formula  space group  functional  remark  electronic contribution to the thermal conductivity at 300 K (Wiedemann–Franz law) [W m⁻¹ K⁻¹]  Pugh's ratio B/G  longitudinal sound velocity [km s⁻¹]  transverse elastic wave velocity v_t [km s⁻¹]  average sound velocity [km s⁻¹]  Debye temperature θ_D [K]  theoretical minimum κ_L [W m⁻¹ K⁻¹]
CeRh3  Pm-3m  r²SCAN  metallic, and in good metals electrons carry most of the heat  55  2.46  5.02  2.58  2.89  339  0.88
BaNb4O6  #123  r²SCAN  metallic, and in good metals electrons carry most of the heat  29  1.68  7.23  4.17  4.63  584  1.6
Al4CaRhSi2  #123  r²SCAN  metallic, and in good metals electrons carry most of the heat  28  1.67  7.03  4.06  4.51  514  1.2
Rh7Sn  #225  r²SCAN  metallic, and in good metals electrons carry most of the heat  75  1.97  5.90  3.25  3.62  443  1.2
CuLaSi  #194  r²SCAN  metallic, and in good metals electrons carry most of the heat  15  1.80  5.04  2.84  3.16  339  0.77
Ge2Ni  #225  r²SCAN  metallic, and in good metals electrons carry most of the heat  64  3.23  4.84  2.26  2.55  306  0.85
AlRu2Sc3  #123  r²SCAN  metallic, and in good metals electrons carry most of the heat  72  1.99  5.86  3.22  3.59  412  1.0
TiCuSn  P63mc  r²SCAN  metallic, and in good metals electrons carry most of the heat  16  1.85  4.85  2.72  3.02  352  0.87